{"compound": "RbCl2", "space_group": "I4/mmm", "method": "r²SCAN", "static relative permittivity": 8.7}
{"compound": "BaNa2Y", "space_group": "P4/mmm", "method": "HSE06", "remark": "doubtful: it relaxed to a cell whose proportions differ from the given one's by over 8%", "V/N [Å³/atom]": 41.5}
{"compound": "Cd5HgSe2Te4", "space_group": "P3m1", "method": "r²SCAN", "remark": "doubtful", "lattice contribution to the c-axis thermal conductivity at 300 K [W/m-K]": 1.330}
{"compound": "AlAuZr", "space_group": "P63/mmc", "system": "under uniaxial strain of +3% in the [11-20] direction, other dimensions fixed", "method": "GGA-PBEsol", "lowest zone-centre optic mode frequency (negative when imaginary) [cm^-1]": -44.92}
{"compound": "AgScMg4", "space_group": "P4/mmm", "method": "HSE06", "V/N [Å³/atom]": 21.4}
{"compound": "LaZrCo2Si2", "space_group": "P-3m1", "method": "GGA-PBEsol", "remark": "without LO-TO splitting", "maximum zone-center phonon frequency (no LO-TO splitting) [cm^-1]": 325}
{"compound": "Al4In2P3As3", "space_group": "P3m1", "method": "MACE-MPA-0 (machine-learned potential)", "E_f [eV/atom]": -0.42}
{"compound": "Bi2SnCdK2", "space_group": "P3m1", "method": "GGA-PBEsol", "single-crystal elastic constant C11 [GPa]": 36.61, "single-crystal elastic constant C12 [GPa]": 18.89, "single-crystal elastic constant C13 [GPa]": 8.71, "single-crystal elastic constant C33 [GPa]": 23.48, "single-crystal elastic constant C44 [GPa]": -0.42}